formula, space group, method, result
Al3Ir2NiZrHf2, Amm2, DFT-r2SCAN, density of states at the Fermi energy 0.42 per eV per atom
CsAgTcF6, P-31c, DFT-r2SCAN, principal EFG component Vzz at the Cs site -4.19 ×10²¹ V/m²; EFG asymmetry parameter η at the Cs site 0.00; Cs NQCC (absolute value) 0.347 MHz; highest Cs NQR frequency 0.074 MHz; principal EFG component Vzz at the Ag site 4.93 ×10²¹ V/m²; EFG asymmetry parameter η at the Ag site 0.00